Computed values

harmonic transition-state theory on r2SCAN+rVV10//rev-vdW-DF2 gives the reaction Ni(dmap)2* → Ni(dmap)* + dmap* on Al/Ni-terminated NiAl(110) precovered with 1.8 CH3CH(CH2)CH3 per nm² (1.64 nm² cell, dmap: 1-dimethylamino-2-propoxide) (remark: the same calculation in rev-vdW-DF2 missed its lab check on clean surfaces' barriers; the path may rise further; any barrier to entering the layer is left out; only an estimate, as no saddle converged; may be too fast, as any rise to the separated fragments isn't counted; DFT didn't follow the whole path) a log10 of the reaction probability per collision from the gas (300 °C, if the layer doesn't block it) of 0.0. r2SCAN + Boltzmann transport predicts that CoO2Pt (R-3m, no. 166) (remark: this method missed its lab check) has an electron mean free path at 295 K, as ρλ over the phonon-limited resistivity (along a) of 62.8 nm, an electron mean free path at 295 K, as ρλ over the phonon-limited resistivity (along c) of 65.5 nm, a current-weighted electron mean free path at 295 K (along a) of 63.8 nm and a current-weighted electron mean free path at 295 K (along c) of 63.2 nm. harmonic transition-state theory on optB88-vdW//rev-vdW-DF2 predicts that the reaction C2* → 2 C* on Mo/Si-terminated tetragonal MoSi2(110) (remark: the same calculation in rev-vdW-DF2 missed its lab check on barriers; a much lower path may exist) has a log10 of the forward rate constant in s⁻¹ (200 °C) of -9.3, a log10 of the forward rate constant in s⁻¹ (300 °C) of -5.3, a log10 of the forward rate constant in s⁻¹ (400 °C) of -2.5 and a log10 of the backward rate constant in s⁻¹ (300 °C, per site at unit coverages) of -9.1. r2SCAN+rVV10//rev-vdW-DF2 gives MoOF4* → MoOF3* + F* on Mo(110) precovered with 10.7 O/nm² (simulation cell of 1.12 nm² in the surface plane) (remark: this method puts whole depositions too far uphill; the layer rearranges into a higher form than its reference, and a lower one may exist; an adsorbed state may be short-lived; the layer has a lower arrangement that the search missed) a reaction energy (each species adsorbed separately) of -0.93 eV. r2SCAN+rVV10 gives the band of the C-F stretch of CF bonded to C and two F (one mode per cell) at the reacting site after the step OH* + CF3COOH → O2CCF3* + H2O on hydroxylated monoclinic HfO2(-111) with terminal and bridging OH densities of 2.3 and 2.3 nm⁻² respectively (lateral cell size 1.3 nm²) (remark: not checked against measurements; the product may have lower forms) an infrared intensity (per cell, field normal to the surface) of 120 km/mol. r2SCAN meta-GGA gives an O atom (bonded to 2 Ga and 1 Zn; 3.26 Å from the defect) at interstitial H (charge +1; as a hydroxyl; nearest metals Zn at 2.4 Å, Ga at 2.4 Å, Ga at 2.5 Å, Zn at 2.6 Å and Ga at 2.7 Å) in Ga-Zn-O in the amorphous phase (Ga:Zn at. ratio 2:1) (remark: not checked against measurements; a learned potential made the glass; without the cell's charged background, about 0.2 eV higher per unit of positive charge; with the core hole its sign may differ) an initial-state O 1s binding-energy shift (relative to its element's mean in the defect-free film) of 0.27 eV and an initial-state O 1s binding-energy shift (relative to the same atom without the defect) of 0.07 eV. G0W0@ωB97X-D3(BJ)//ωB97X-D3(BJ) gives gaseous ZrCpH2 (name: (cyclopentadienyl)dihydridozirconium) (remark: not checked against measurements) a binding energy of occupied level 1 (counted from the highest, with levels of like energy grouped) of 6.6 eV, a binding energy of occupied level 2 (counted from the highest, with levels of like energy grouped) of 9.2 eV, a binding energy of occupied level 3 (counted from the highest, with levels of like energy grouped) of 9.6 eV, a binding energy of occupied level 4 (counted from the highest, with levels of like energy grouped) of 9.8 eV, a binding energy of occupied level 5 (counted from the highest, with levels of like energy grouped) of 10.1 eV and a binding energy of occupied level 6 (counted from the highest, with levels of like energy grouped) of 13.6 eV. HISS gives an O vacancy with added NH near the interface of amorphous HfO2 on amorphous In2O3 (0.6 Å from interface 1 on the amorphous In2O3 side) (remark: one site in one model; shallow levels aren't counted; the passivant doesn't stay bonded at the defect; the defect moves or rebonds away from this site; includes a wider rearrangement of the stack; a more oxidized form may be more stable) a stable charge with the Fermi level at the VBM of amorphous In2O3 of 6 e. HSE06 on r2SCAN+rVV10 geometries gives a 6-layer stack of BN in Ab Bc Ca Ab Ca Ab stacking (sites lettered from the bottom, anions in capitals) (remark: not checked against measurements) a share of the valence band maximum on layer 6 from the bottom of 0.00 %, a conduction band minimum relative to the vacuum above (at M) of -0.906 eV, a share of the conduction band minimum on layer 1 from the bottom of 3 %, a share of the conduction band minimum on layer 2 from the bottom of 13 %, a share of the conduction band minimum on layer 3 from the bottom of 26 % and a share of the conduction band minimum on layer 4 from the bottom of 43 %. HSE06 ΔSCF on r2SCAN+rVV10 geometries gives a C atom (in C2H6N; bonded to 3 H and N; one of 2 alike) of reacted ZrCp(NMe2)3 (split into C9H17FN2Zr (with F from the slab, on F) and C2H6N (on Si)) on F/Si(100)-(2×1) (1 ML, one F per dimer atom) (adsorbed at an areal density of 0.85/nm²) (remark: not checked against measurements; other products may be lower) a core-level C 1s binding-energy shift (relative to C bonded to 3 H and N in gaseous ZrCp(NMe2)3) of 0.23 eV. transition-state theory with Eckart tunneling on r2SCAN-D4//ωB97X-D3(BJ) gives the gas-phase protolysis SiCl2I2 + HI → SiClI3 + HCl (remark: the same calculation in ωB97M-V missed its lab check on rates) a log10 of the rate constant in cm³ molecule⁻¹ s⁻¹ (100 °C, high-pressure limit) of -36.0, a log10 of the rate constant in cm³ molecule⁻¹ s⁻¹ (200 °C, high-pressure limit) of -31.3, a log10 of the rate constant in cm³ molecule⁻¹ s⁻¹ (300 °C, high-pressure limit) of -28.2 and a log10 of the rate constant in cm³ molecule⁻¹ s⁻¹ (400 °C, high-pressure limit) of -26.0. DD-r2SCAN predicts that a Be_Ga center in β-Ga2O3 (C2/m, no. 12) (Ga site with O coordination number 4 and average bond distance 1.84 Å, supercell moment 2 μB for charge +1, 1 μB for charge 0) (remark: the same atoms are lower as another defect) has a mass-weighted displacement ΔQ between the charge states (+1/0) of 2.80 amu^½ Å and a largest displacement of an atom between the charge states (+1/0) of 0.23 Å. LAK on r2SCAN geometries predicts that an O atom (bonded to 4 In at 2.14 to 2.31 Å) in In-Ga-O in the amorphous phase (In:Ga at. ratio 2:1) (quenched sample no. 4, free of defects) (remark: such values missed their lab check; a learned potential made the glass) has a quadrupole coupling C_Q of ¹⁷O of 3.87 MHz. r2SCAN ΔSCF on r2SCAN+rVV10 geometries predicts that an O atom (bonded to H and C) of intact adsorbed acetic acid on bare 4H-SiC(11-20) (coverage 0.93 per nm²) (remark: not checked against measurements; at best metastable, as a reacted form is lower) has a core-level O 1s binding-energy shift (relative to O bonded to H and C in gaseous AcOH) of -2.25 eV, an initial-state part of the O 1s shift (relative to O bonded to H and C in gaseous AcOH) of -0.08 eV and a final-state (screening) part of the O 1s shift (relative to O bonded to H and C in gaseous AcOH) of -2.17 eV. PBEsol ΔSCF on r2SCAN geometries gives an Ir_Ga center in CuAu-I ordered In0.5Ga0.5As (In and Ga in alternate (001) planes (the real alloy is mostly random), charge +2, atom: As with 1 Ir at 2.37 Å, 1 Ga at 2.56 Å and 2 In at 2.70 Å, 2.4 Å from the defect) (remark: such values missed their lab check; one k-point can split like atoms by about 0.3 eV; less sure, as charge may have moved towards the hole) a core-level As 3d binding-energy shift (relative to the perfect crystal) of 0.56 eV. rev-vdW-DF2//r2SCAN+rVV10 predicts that HNMe2 adsorbed on diamond(111), with one H on each top C atom (coverage 1.14 per nm², intact) (remark: not checked against measurements) has an adsorption energy (negative if bound) of -0.26 eV.